Computed values

C5H5FBrN (P21/m), at 1.5 GPa by r2SCAN+D4 (remark: doubtful) → electron effective mass 1.93 m₀
ordered Cd0.25Hg0.75S0.25Te0.75 (Amm2) by PBEsol → G_H 13.68 GPa, Young's modulus E in the Hill approximation 37.23 GPa, polycrystalline Poisson's ratio ν (Hill average) 0.361, longitudinal sound speed in the polycrystalline material 2.935 km/s, S-wave velocity of the polycrystalline material 1.368 km/s, Debye characteristic temperature from elastic data 144.3 K
Pt4S5Te3 (Pm) by rev-vdW-DF2 → mean atomic volume 21 Å³/atom
ZrVPt2Se8 (P2/m) by GAM → density of states within about 0.4 eV of the Fermi energy 0.425 states/eV per atom, near-E_F spin polarization 45.60 %, largest single-site spin moment (m_max) 1.687 μB